DFT results

Compound & Symmetry & System & Method & Remark & Result \\
\hline
Al$_5$PAsSb$_3$ & R3m & Ge-for-Al substitution (Ge$_{Al}$) (next to 3 P and 1 Sb), 1 in 20 & r²SCAN & - & cell parameter a 4.216 Å; unit cell dimension c 51.37 Å; average bond length at the dopant site (4 nearest neighbors) 2.622 Å; volumetric strain based on volume per atom 0.493 % \\
BiSr$_4$P$_2$ & I$\bar{4}$2d & - & r²SCAN & - & formation energy -1.13 eV per atom \\
Ga5Al3As2Sb6 & Pm & neutral Al vacancy (next to 2 As and 2 Sb), 32-atom cell & DFT-LDA & - & calculated electronic gap between occupied and empty levels 0.000 eV \\
CaC2-type yttrium dicarbide & - & Hf-for-Y substitution (Hf$_{Y}$), 1 in 8 & DFT-LDA & - & mean density of states in a window of roughly ±0.4 eV centred on E$_F$ 0.269 states/eV per atom \\
Ni3In & P63/mmc & (10-10) surface, 9.1 Å film & HSE & doubtful & work function φ 4.29 eV \\
Zn$_2$CuTi$_3$ & P4/mmm & (110) slab, 7.8 Å film & N12 & - & calculated energy gap 0.00 eV \\
cubic Laves phase Cr$_2$Nb & - & Fe-for-Cr substitution (Fe$_{Cr}$), 1 in 16 & HSE & - & substitutional energy 0.56 eV \\
PdPt$_2$Ca$_3$Sr & R3m & - & SOGGA11 & - & mean density of states in a window of roughly ±0.4 eV centred on E$_F$ 0.355 states/eV per atom; mixing enthalpy with respect to R$\bar{3}$m Ca$_4$Pt$_2$Pd and R$\bar{3}$m Sr$_4$Pt$_2$Pd 0.181 meV/atom \\
Sc2TiSnN & P4/mmm & V substituting for Sc, 1 in 12 & r²SCAN & - & electron spin polarization in an energy window around E$_F$ 4.60 %; maximum local spin moment 1.925 Bohr magnetons \\
MoWTa$_2$Se$_8$ & P$\bar{6}$m2 & Sb-for-Se substitution (Sb$_{Se}$) (site 2 of 4), 1 in 32 & rMS-RPBEl & - & mean density of states in a window of roughly ±0.4 eV centred on E$_F$ 0.454 states/eV per atom \\
ScYAsTe & R3m & (11$\bar{2}$0) slab, 10.0 Å film & HSEsol & - & work function φ 3.41 eV \\
TiSrN$_2$ & P4/nmm & (100) slab, 5.8 Å film & vdW-DF3-opt2 & - & electron affinity χ 2.24 eV \\
alpha-elemental tin & Fd$\bar{3}$m & Al on a lattice site (Al$_{Sn}$), 3.12% Al & r²SCAN & - & cell parameter a 6.541 Å; average bond length at the dopant site (4 nearest neighbors) 2.696 Å; volumetric strain based on volume per atom -1.144 % \\
majindeite (Mo$_3$Mg$_2$O$_8$) & - & Fe-for-Mg substitution (Fe$_{Mg}$) (4-fold site), 1 in 4 & r²SCAN & doubtful: this method may have relaxed the cell to another structure than the given one & cell parameter a 5.742 Å; unit cell dimension c 10.38 Å; average bond length at the dopant site (4 nearest neighbors) 1.866 Å; volumetric strain based on volume per atom 0.064 % \\
AlMnTlF$_6$ & P312 & O-for-F substitution (O$_{F}$), 1 in 18 & r2SCAN+rVV10 & - & total spin magnetic moment of the cell 14 Bohr magnetons; maximum local spin moment 4.415 Bohr magnetons \\
niobium hemicarbide & P$\bar{3}$m1 & - & mBEEF & - & mean density of states in a window of roughly ±0.4 eV centred on E$_F$ 0.436 states/eV per atom \\
CrTa$_2$ & I4/mmm & - & HSE & - & mean density of states in a window of roughly ±0.2 eV centred on E$_F$ 0.834 states/eV per atom; Fermi-surface average of v$_F$ 4.482 10⁵ m/s \\
Cu$_5$YLa$_4$ & P4/mmm & (110) slab, 5.0 Å film & BLYP & doubtful: it includes the strain energy of another functional's geometry & surface energy 0.74 J/m² \\
Nb2WRuO8 & Cmmm & - & vdW-DF3-opt2 & - & mean density of states in a window of roughly ±0.4 eV centred on E$_F$ 0.317 states/eV per atom \\
IrFe$_{26}$ & Fm$\bar{3}$m & - & HISS & - & mean density of states in a window of roughly ±0.4 eV centred on E$_F$ 0.425 states/eV per atom; electron spin polarization in an energy window around E$_F$ -62.76 %; maximum local spin moment 3.051 Bohr magnetons \\
GaZr$_2$N & R3m & (11$\bar{2}$0) slab, 4.8 Å film & DFT-LDA & - & mean density of states in a window of roughly ±0.2 eV centred on E$_F$ 0.658 states/eV per atom \\
AlRu$_3$Sc$_2$ & Cmmm & (100) slab, 8.7 Å film & GGA-PBEsol & doubtful & mean density of states in a window of roughly ±0.2 eV centred on E$_F$ 1.002 states/eV per atom \\
PtBaTeO$_6$ & P312 & (11$\bar{2}$0) slab, 10.5 Å film & GGA-PBEsol & doubtful: the cells may differ in a second way, such as a distortion that only some of them made, so their differences needn't come from the stated change & surface energy 1.31 J/m² \\
RbNa4I5 & C2/m & (100) surface, 13.4 Å film & N12 & doubtful: it includes the strain energy of another functional's geometry & surface energy 0.12 J/m² \\